Computed values

Formula & Space group & Case & Method & Result \\
\hline
RbKBrI & P4/mmm & (001)-plane biaxial strain: +1.2% & revPBE+D3 & hole effective mass (harmonic mean over directions) 1.555 m₀; strain energy E$_s$ 0.881 meV per atom; mean in-plane stress σ$_∥$ (positive = tensile) 0.312 GPa \\
Rb4FeGe2O7 & P-1 & - & PBE+U & volume per atom 21.1 Å³/atom \\
Zn$_2$As$_3$I & C2/c & +1.5% [010] uniaxial strain & HSE06@PBE & theoretical lowest direct bandgap 1.871 eV \\
Ga$_2$TeS & R-3m & - & r²SCAN & volume per atom 21.4 Å³/atom \\